When a C interstitial (Cᵢ) in elemental silicon-I (defect charge of 0) is calculated with r2SCAN (remark: such values missed their lab check; one k-point can split like atoms by about 0.3 eV; the frozen core may make Si's shifts 10 to 20% too large), the initial-state chemical shift of the silicon 2p binding energy for one atom 1.7 Å from the centre of the defect, referenced to the perfect lattice is 0.49 eV, the initial-state Si 2p core-level binding-energy shift relative to the perfect crystal, averaged over 2 atoms 1.8 Å from the defect center is 0.13 eV, the initial-state Si 2p core-level binding-energy shift relative to the perfect crystal, averaged over 4 atoms 3.3 Å from the defect center is -0.21 eV, the initial-state Si 2p core-level binding-energy shift relative to the perfect crystal, averaged over 2 atoms 3.4 Å from the defect center is -0.04 eV, the initial-state Si 2p core-level binding-energy shift relative to the perfect crystal, averaged over 2 atoms 3.6 Å from the defect center is -0.10 eV and the initial-state Si 2p core-level binding-energy shift relative to the perfect crystal, averaged over 2 atoms 3.8 Å from the defect center is 0.20 eV. When Ca-substituted perovskite BaZrO₃ (4 Ca on Ba sites per 8 formula units) (single quasirandom supercell, fully relaxed at zero pressure, Pm phase, pseudocubic lattice parameters a ≤ b ≤ c) is calculated with PBEsol (remark: the same calculation in PBEsol on the r2SCAN+rVV10 structure missed its lab check), the high-frequency dielectric constant along a is 4.84, the electronic dielectric constant ε_∞ along b is 4.80 and the ε_∞ (E ∥ c) is 4.84. We ran transition-state theory on rev-vdW-DF2//r2SCAN+rVV10 on the reaction GaMe3 → C3H8Ga* + H* (by C-H scission; GaMe3 = trimethylgallium) on bare Mo(110) (1.12 nm² cell, gas at 10 Pa) (remark: this method missed its lab check on sticking probabilities; a lower, reacted state exists; assumes that the H is carried off; with estimated vibrations) and found that its log10 of the net turnover frequency in s⁻¹ at 150 °C, neglecting competing reactions is 4.4, its log10 of the net turnover frequency in s⁻¹ at 250 °C, neglecting competing reactions is 4.3, its log10 of the net turnover frequency in s⁻¹ at 350 °C, neglecting competing reactions is 4.3 and its log10 of the net turnover frequency in s⁻¹ at 450 °C, neglecting competing reactions is 4.3. We ran ωB97M-V//ωB97X-D3(BJ) on the gas-phase dissociation Se(OMe) → Se + OCH3 (remark: not checked against measurements) and found that its D_0 is 2.34 eV. We ran r2SCAN on nickel monoaluminide (NiAl) (No. 221) (shear plane (110), shear direction [1-11], remaining stresses zero) and found that its strain normal to the shear plane at 21% shear strain is 2.4 %, its strain normal to the shear plane at 24.5% shear strain is 2.9 %, its strain normal to the shear plane at 28% shear strain is 3.4 %, its strain normal to the shear plane at 28.9% shear strain is 3.5 %, its strain normal to the shear plane at 29.8% shear strain is 3.6 % and its strain normal to the shear plane at 31.5% shear strain is 3.8 %. We ran ωB97M-V/SMD//B3LYP-D4 on the first transition state in the aqueous cleavage of the B-F bond of [B(OH)2F-F]⁻ by OH⁻ (3 further explicit waters, etchant at 1 mol/L, dissociative path; at this point: B-F breaks) (remark: continuum solvation is poor at so high a charge) and found that its WBI of the B–F bond to the leaving group is 0.27, its IAO charge on the central B atom is 0.92 e and its IAO partial charge of the leaving fluorine atom is -0.64 e. We ran PBEsol on wz-AlN:Mg,Zr with 16.7% Mg and 16.7% Zr as percentages of all cation sites (zero pressure, one Al₃₂Mg₈Zr₈N₄₈ SQS, single-domain state) (remark: the same calculation in r2SCAN+rVV10 missed its lab check) and found that its piezo coefficient d33 is 20.6 pm/V, its piezo coefficient d31 is -7.5 pm/V, its piezo coefficient d15 is -3.6 pm/V and its piezoelectric strain coefficient d33,f of a laterally clamped film, along c is 11.97 pm/V. When an O atom (bonded to 2 In and 1 Zn; 2.86 Å from the defect) at interstitial H (charge +1; as a hydroxyl; nearest metals Zn at 2.3 Å, Zn at 2.5 Å, In at 2.5 Å, In at 2.7 Å and In at 2.9 Å) in non-crystalline In–Ga–Zn oxide with [In]:[Ga]:[Zn] = 5:1:6 is calculated with r2SCAN (remark: such values missed their lab check; a learned potential made the glass), the ¹⁷O quadrupole coupling constant (C_Q) is 4.68 MHz and the electric-field-gradient (EFG) asymmetry η is 0.59. When gaseous LaOF (name: fluorooxolanthanum) is calculated with CCSD(T)//ωB97X-D3(BJ) (remark: not checked against measurements), the first vertical ionization energy is 9.03 eV, the adiabatic ionization energy (AIE) is 8.72 eV and the vertical electron affinity is 0.83 eV. When Si–C bond cleavage in the SiC or SiCO cluster model Si(OH)₃-CH₂SiH₃ by HF₂⁻ in aqueous solution (6 extra explicit H2O, [etchant] = 1 M, associative pathway) is calculated with r2SCAN-D4/SMD//B3LYP-D4 (remark: this method missed its lab check), the maximum Gibbs energy rise from the reactants or any minimum to a later transition state at 25 °C is 139.6 kJ mol⁻¹ and the lg(k/s⁻¹) per bond from Eyring theory at 25 °C and c(etchant) = 1 mol/L is -11.7. When the Ni(CO)_ads → Ni_ads + CO_ads step on the Si-terminated NiSi₂(111) surface is calculated with rev-vdW-DF2 (remark: this method puts whole depositions too far uphill), the ΔE_rxn (species adsorbed separately) is 1.27 eV. When *AlH₂Cl → *AlHCl + *H over W(110) is calculated with r2SCAN+rVV10//rev-vdW-DF2 (remark: this method puts whole depositions too far uphill), the ΔE_rxn (species adsorbed separately) is -0.23 eV. We ran HSE06 on r2SCAN geometries on an In atom (neighbours O at 2.05, 2.17, 2.18, 2.19, 2.29 and 2.60 Å; nearest metal Zn at 3.14 Å; 4.47 Å from the defect) at an O vacancy (charge +1; the missing O was bonded to 2 Ga and 1 Zn; nearest metals Ga at 1.8 Å, Ga at 1.8 Å, Zn at 2.2 Å, Ga at 3.2 Å and In at 3.4 Å) in reduced-density amorphous InGaZnO₄ (ρ = 5.24 g cm⁻³) (remark: a learned potential made the glass; this form is never the stable one in HSE06) and found that its l = 0 component of the spin population in the atom's PAW augmentation sphere is 0.003 electrons, its α minus β p-electron population in the atom's PAW sphere is 0.002 electrons and its l = 2 spin population in the atom's PAW augmentation sphere is 0.001 electrons. We ran scalar-relativistic CCSD(T) on an isolated system of one neutral oxygen atom and one neutral neon atom (lowest-energy state found, with respect to the isolated atoms) (remark: not checked against measurements) and found that its interatomic potential at 0.3 Å is 863.1 eV, its interatomic potential at 0.35 Å is 600.9 eV, its interatomic potential at 0.4 Å is 423.8 eV, its interatomic potential at 0.45 Å is 302.7 eV, its interatomic potential at 0.5 Å is 219.3 eV and its interatomic potential at 0.6 Å is 118.6 eV. When adsorption system of NbCl₅ on hydroxylated Al₂O₃(0001) (α phase), 15.3 bridging OH nm^-2 (adsorbed as the whole molecule, 0.73 per square nanometre) is calculated with r2SCAN+rVV10 (remark: a bond of the surface opens), the length of the shortest adsorbate-to-surface Nb-O bond is 2.05 Å, the shortest H-bond distance r(H···Cl), surface O-H donor is 2.13 Å and the largest Δr(Nb–Cl) upon adsorption is 0.093 Å. When gaseous MoCpCl(CO)2⁻ (doublet, anion of: dicarbonylchloro(cyclopentadienyl)molybdenum) is calculated with ωB97X-D3(BJ), the Hirshfeld spin population on the Cl atom is 0.08 and the Hirshfeld spin population on each CO ligand is 0.09. We ran RPBE//rev-vdW-DF2 on HCl on the Ni/Si-terminated (111) surface of NiSi at an initial O coverage of 10.4 atoms nm⁻² (slab cell with a surface area of 1.16 nm²) (remark: the same calculation in rev-vdW-DF2 missed its lab check on clean surfaces; the surface itself rearranges; the layer rearranges into a lower form than its reference; the layer has a lower arrangement that the search missed; the search may have missed a lower arrangement of the layer; may include a further rebuilding of the surface; it binds differently on the clean surface) and found that its adsorption energy difference from the bare surface (positive if weaker) is 0.21 eV. When near-interface H interstitial in Si₄O₅N₂/Si(001) (Δz = 0.1 Å into Si from interface 1, 1 N bonded in the +1 state, 1 Si in the -1 state) is calculated with HISS (remark: one site in one model; the same calculation in HSE06 missed its lab check), the defect effective U parameter centered on charge state 0 is -0.39 eV. When polar o-ZrO₂ with 3.12% of the cations replaced by Mg and 1.56% of the O sites left vacant as compensation ((001) epitaxial film, +2% biaxial strain, alloy modeled by one Zr₃₁MgO₆₃ SQS) is calculated with LDA (remark: not checked against measurements), the mean static dielectric constant at fixed strain is 26.4, the low-frequency dielectric constant along the growth direction at constant strain is 27.6, the orientationally averaged ε_∞ is 5.41, the ε_11^S (static, a = long axis) is 22.3, the b-axis static k value at fixed strain is 29.4 and the ε_c at fixed strain (static, polar axis) is 27.6. When the vapor-phase ligand metathesis of ZrCl₄ with Si₂H₆ giving ZrHCl₃ and SiH₃SiH₂Cl is calculated with transition-state theory with Eckart tunneling on PBE0-D3(BJ)//ωB97X-D3(BJ) (remark: not checked against measurements), the log10 of the high-pressure-limit rate constant (cm³ molecule⁻¹ s⁻¹) at 100 °C is -29.0, the log10 of the high-pressure-limit rate constant (cm³ molecule⁻¹ s⁻¹) at 200 °C is -25.9, the log10 of the high-pressure-limit rate constant (cm³ molecule⁻¹ s⁻¹) at 300 °C is -23.8 and the log10 of the high-pressure-limit rate constant (cm³ molecule⁻¹ s⁻¹) at 400 °C is -22.4. When O-vacancy defect in a-In-Ga-Zn-O of metal composition In:Ga:Zn = 3:1:1 (atomic) (168-atom supercell, sample 2) is calculated with HSE06 + transition-state theory with r2SCAN prefactors (remark: a learned potential made the glass; not checked against measurements), the log D (base 10, D in cm²/s) for the +2 charge state at 100 °C is -23.5, the log D (base 10, D in cm²/s) for the +2 charge state at 200 °C is -18.8, the log D (base 10, D in cm²/s) for the +2 charge state at 300 °C is -15.8 and the log D (base 10, D in cm²/s) for the +2 charge state at 400 °C is -13.7. We ran ωB97M-V//PBE0-D3(BJ) on the gas-phase reaction SbH2(NMe2) → SbH + HNMe2 (remark: not checked against measurements; the products need a change of spin) and found that its enthalpy of activation at 298 K (one step) is 168.8 kJ mol⁻¹, its Gibbs free energy of activation at 298 K and 1 bar (one step) is 170 kJ mol⁻¹, its Gibbs free energy of activation at 500 K and 1 bar (one step) is 171 kJ mol⁻¹ and its Gibbs free energy of activation at 700 K and 1 bar (one step) is 172 kJ mol⁻¹. We ran r2SCAN on an In atom (neighbours O at 2.07, 2.12, 2.16, 2.22, 2.42 and 2.48 Å; nearest metal Ga at 3.01 Å; 2.65 Å from the defect) at an O vacancy (charge +2; the missing O was bonded to 2 In and 1 Ga; nearest metals Ga at 2.5 Å, In at 2.5 Å, In at 2.6 Å, Ga at 2.7 Å and In at 3.4 Å) in amorphous In-Ga oxide (In:Ga = 1:1) (remark: not checked against measurements; a learned potential made the glass; without the cell's charged background, about 0.2 eV higher per unit of positive charge; with the core hole its sign may differ) and found that its In 1s binding energy shift without final-state effects, relative to the In average in the defect-free film is 0.50 eV and its ΔE_B(In 1s, initial state) with respect to the same site in the defect-free cell is 0.56 eV. When Hf₀.₅Zr₀.₅O₂ in the polar orthorhombic Pca2_1 structure with Al replacing 12.5% and Si replacing 6.25% of the cations, charge-balanced by vacancies on 3.12% of the O sites (no applied stress, random alloy modelled by one Hf₁₃Zr₁₃Al₄Si₂O₆₂ SQS, single-domain, axis convention: 1 the longest axis, 3 parallel to P on the fluorite-referenced branch) is calculated with LDA (remark: not checked against measurements; uncertain, as one strain is very soft), the piezo coefficient d31 is -0.3 pm/V, the piezo coefficient d32 is -2.8 pm/V, the piezo coefficient d15 is 4.4 pm/V and the piezo coefficient d24 is 22.8 pm/V.